Calculated properties

NpPaK2Se4 (space group #10); r2SCAN+rVV10; worst-axis resistivity scaling figure of merit ρ0 × λ: 218 ×10⁻¹⁶ Ω m²; spin polarisation of the current: 100 %
Al3Au6Ca (space group #1); r²SCAN; worst-axis resistivity scaling figure of merit ρ0 × λ: 18.8 ×10⁻¹⁶ Ω m²
PtCo5 (space group #38); r²SCAN; worst-axis resistivity scaling figure of merit ρ0 × λ: 11.9 ×10⁻¹⁶ Ω m²; spin polarisation of the current: 60 %
NiTaB3 (space group #63); r²SCAN; worst-axis resistivity scaling figure of merit ρ0 × λ: 15.7 ×10⁻¹⁶ Ω m²
CuNi2Sc (space group #139); r²SCAN; worst-axis resistivity scaling figure of merit ρ0 × λ: 18.1 ×10⁻¹⁶ Ω m²
SnFe2MnC (space group #12); r²SCAN; worst-axis resistivity scaling figure of merit ρ0 × λ: 45.1 ×10⁻¹⁶ Ω m²
Pt3Fe2V3 (space group #71); r²SCAN; worst-axis resistivity scaling figure of merit ρ0 × λ: 25.1 ×10⁻¹⁶ Ω m²; spin polarisation of the current: 34 %
SnPd4BaP2 (space group #123); r²SCAN; worst-axis resistivity scaling figure of merit ρ0 × λ: 35.1 ×10⁻¹⁶ Ω m²
FeMnGe (space group #62); r²SCAN; worst-axis resistivity scaling figure of merit ρ0 × λ: 23.6 ×10⁻¹⁶ Ω m²; spin polarisation of the current: 61 %
GaCu3Se4 (space group #121); r²SCAN; worst-axis resistivity scaling figure of merit ρ0 × λ: 16.5 ×10⁻¹⁶ Ω m²
SnGaIn2Ag (space group #129); r²SCAN; worst-axis resistivity scaling figure of merit ρ0 × λ: 18.1 ×10⁻¹⁶ Ω m²
AgLa3N (space group #63); r2SCAN+rVV10; worst-axis resistivity scaling figure of merit ρ0 × λ: 27.3 ×10⁻¹⁶ Ω m²
V4Cr5Al (space group P4/mmm); r²SCAN; worst-axis resistivity scaling figure of merit ρ0 × λ: 49.6 ×10⁻¹⁶ Ω m²; spin polarisation of the current: -28 %
Zr2CoPTe (space group P63/mmc); r²SCAN; worst-axis resistivity scaling figure of merit ρ0 × λ: 388 ×10⁻¹⁶ Ω m²
PdCoSc2C (space group #123); r²SCAN; worst-axis resistivity scaling figure of merit ρ0 × λ: 16.6 ×10⁻¹⁶ Ω m²
Sr8Pd3Pt2 (space group Cmmm); r²SCAN; worst-axis resistivity scaling figure of merit ρ0 × λ: 96.6 ×10⁻¹⁶ Ω m²